Calculations on a neutral Bi vacancy defect (Vac_Bi) in Cs₂LiBi intermetallic in Cmcm (32-atom cell) with r2SCAN meta-GGA yield a largest spin moment on one atom of 0.062 μB.
Calculations on the (1 0 0) Mg₂SSe surface in Pmmn (5.6 Å film) with DFT-LDA (remark: doubtful: it includes the strain energy of another functional's geometry) yield a surface energy of 1.25 J/m2.
With optB88-vdW, we obtain for a film, in (101̄0) orientation, of La₃RhNi₂Sn₃ intermetallic (about 13 Å thick (on the ordered crystal's own axes)) a work function of 2.95 eV.
With r2SCAN meta-GGA, we obtain for the (1 0 0) surface of SrZn₂As₂ (strontium zinc arsenide) in I4/mmm (8.0 Å film) a surface energy of 0.79 J/m2.